Simulation summary

We ran r2SCAN + spin-orbit coupling on orthorhombic SrLaAgSe₂S (space group Cmcm) and found that its undoped Seebeck coefficient with scattering by density of states (900 K) is -810 μV/K.